Calculated properties

| formula | space group | system | method | remark | result |
|---|---|---|---|---|---|
| a bilayer of PtSSe (S-Pt-Se from the bottom) on HfS2 sliding from AbC AbC to AbC BcA stacking | - | sites lettered from the bottom, anions in capitals, strained to a common lattice | optB86b-vdW | not checked against measurements | lattice constant 3.619 Å; change in the electrostatic potential step (vacuum above minus below) 107.2 mV; switchable 2D polarization (half the magnitude of the change in the vertical dipole per area) 0.475 pC/m |
| Al(C2H5)3* ⟶ Al(C2H5)2* + C2H5* on Al/Ir-terminated IrAl(110) with an Cl areal density of 6.8 atoms per nm² | - | in-plane cell area 1.02 nm² | harmonic transition-state theory on RPBE//rev-vdW-DF2 | an adsorbed state may be short-lived; it may split as it lands; the saddle is mainly another motion than the bond's breaking; may be too fast, as any rise to the separated fragments isn't counted; the reactant is unbound in this method, so this means little | log10 of the forward rate constant in s⁻¹ (200 °C) 9.6; log10 of the forward rate constant in s⁻¹ (300 °C) 10.1; log10 of the forward rate constant in s⁻¹ (400 °C) 10.4 |
| free-standing (101) slab of tetragonal (P42/nmc) ZrO2 with 6 cation layers | - | indexed on a 3.6 × 3.6 × 5.2 Å cell, 1×2 cell, bare, 2 Al for Zr and 1 O vacancy per 91 Å² cell, dopants in the outermost cation layer | PBEsol on r²SCAN+rVV10 geometries | the same calculation in r2SCAN+rVV10 missed its lab check | segregation energy from the film's middle (negative if favorable) -0.299 eV per Al |
| α-AlF3(01-12) with one added AlF3 unit | - | reaction Al(OiPr)2* + F* → AlF(OiPr)2(g) at the added Al atom (originally bonded to 5 F), 1.92 nm² cell | RPBE//r²SCAN+rVV10 | not checked against measurements | desorption energy of the etch product 1.80 eV |
| hydrogen interstitial (H_i) in amorphous In-Nb oxide with In:Nb = 5:1 | - | - | DD-PBE0 | a learned potential made the glass; not checked against measurements; some of its traps are shallow in r2SCAN, and may ionise in a larger cell | standard deviation over sites of the energy as a hydroxyl beside two trapped electrons less that as a hydride (charge -1) 0.36 eV |
| Si0.5Ge0.5(100) with OH on each dimer's Si and H on its Ge, alternating sides along the row | - | recoil ejection of Si(OH) from the surface, single 7.605 eV recoil event, entire Si(OH) fragment knocked perpendicularly away from the surface, initially held by 3 Si–Ge bonds with its Si atom 2.10 Å lower than the highest atom, lateral cell area 1.22 nm², 0 K | r²SCAN molecular dynamics | - | magnetic moment within the Si(OH)'s atomic spheres (at 105.96 fs) 0.18 μB; magnetic moment within the Si(OH)'s atomic spheres (at 131.4 fs) 0.20 μB |
| hydroxylated anatase TiO2(001) at a terminal OH coverage of 4.7 nm⁻² | - | Hf atom (bonded to 3 N and 5 C) of intact adsorbed HfCp(NMe2)3, adsorption density 0.78 nm⁻² | HSE06 ΔSCF on r²SCAN+rVV10 geometries | not checked against measurements; the real surface's full reconstruction is left out; at best metastable, as a reacted form is lower; less sure for a transition metal in a compound | core-level Hf 4f7/2 binding-energy shift (relative to Hf bonded to 3 N and 5 C in gaseous HfCp(NMe2)3) 0.74 eV |
| W | Pm-3n | Sn diffusing by the vacancy mechanism, substitutional on the W site, paired with V_W | RPBE on r²SCAN geometries | not checked against measurements | migration barrier (in all three dimensions) 3.29 eV; top of the highest hop in which the guest moves (above the lowest guest-vacancy pair) 1.35 eV; solute-vacancy binding energy (positive if they attract) 0.91 eV |
| interstitial O near the interface of SiO2 on the polar faces of 4H-SiC (model 3) | - | 0.7 Å into the amorphous SiO2 from interface 1, the Si face, (0001), of 4H-SiC against SiO2, bonded to 1 C + 1 Si at charge +2, bonded to 2 Si at charge -2 | HSE06 | one site in one model; this method missed its lab check | transition level above valence band of 4H-SiC (+2/0) 0.45 eV; transition level below conduction band of 4H-SiC (+2/0) 2.69 eV; transition level above valence band of amorphous SiO2 (+2/0) 3.00 eV; transition level below conduction band of amorphous SiO2 (+2/0) 4.48 eV |
| α-Al2O3 | - | point defect Mn_Al, charge 0, spin 2, about C1 symmetry, nucleus: O with 3 Al at 1.83 to 1.94 Å and 1 Mn at 1.96 Å, 1.96 Å from the atom with the most spin | HSE06 | - | net p spin on the atom (in its PAW sphere) 0.037 electrons |
| anatase TiO2 with 1 La for Ti and 1 interstitial Li in 16 formula units | - | lowest arrangement found, stress-free, space group P1, the ideal anatase cell's axes a ≤ b | LDA | not checked against measurements; includes local shifts around the defects | mean polar displacement of Ti along a 0.012 Å; mean polar displacement of Ti along b 0.011 Å; mean polar displacement of Ti along c 0.002 Å |
| isolated Pt adatom on Ti(0001) under 3% biaxial compressive strain | - | - | r²SCAN+rVV10 | not checked against measurements; probably depends on the cell's size; the clean slab's structure differs between functionals | hopping diffusion barrier in the easiest direction 0.229 eV |
| 4H-SiC | P63mc | (P_C + Mg_Si) complex, 4H polytype, charge +2, spin 3/2, on the quasi-cubic site of C and the quasi-cubic site of Si, about C3v symmetry, nucleus: Mg with 4 C at 2.09 to 2.36 Å and 1 P at 2.39 Å, part of the defect, 2.09 Å from the atom with the most spin | DD-PBE0 on HSE06 geometries | the isotropic part lacks core polarization | isotropic ²⁵Mg hyperfine coupling a -4.40 MHz; axial ²⁵Mg hyperfine coupling b (A∥ = a + 2b) 1.07 MHz |
| otherwise H-covered Si(110) | - | band of the Ge-H stretch of GeH bonded to Ge and two Si (one mode per cell) at the reacting site after the step AsH3(g) → AsH2* + H* (at two bonded surface atoms (bare Ge and bare Ge)), 1.3 nm² cell | r²SCAN+rVV10 | the product may have lower forms | mean length of the stretching bonds 1.541 Å; Cartesian force constant between the bond's two atoms (along the bond) 14.8 eV/Å² |
| β-Si3N4(0001) surface terminated with 6.0 F and 6.0 NH per nm² | - | ligand transfer F* + Hacac → acac* + HF, which hands acac to a top Si atom (originally bonded to 3 N and 1 F), surface area of 1.50 nm² per cell | RPBE//r²SCAN+rVV10 | r2SCAN+rVV10 missed its lab check on barriers | activation barrier (from the adsorbed state) 2.40 eV; transition-state energy (relative to the separated reactants) 2.59 eV; reverse barrier (from the adsorbed products) 1.17 eV; overall barrier (largest rise from any state to a later one, desorption included) 2.59 eV |
| amorphous oxide with a metal composition of In:Ga:Zn = 2:3:1 | - | Ga atom (bonded to 5 O; 3.92 Å from the defect) at an O vacancy (charge 0; the missing O was bonded to 2 Ga and 1 Zn; nearest metals Ga at 1.6 Å, Ga at 1.7 Å, Zn at 2.7 Å, Ga at 3.4 Å and Zn at 3.5 Å) | HSE06 on r²SCAN geometries | such values missed their lab check; a learned potential made the glass | quadrupole coupling C_Q of ⁷¹Ga -9.6 MHz |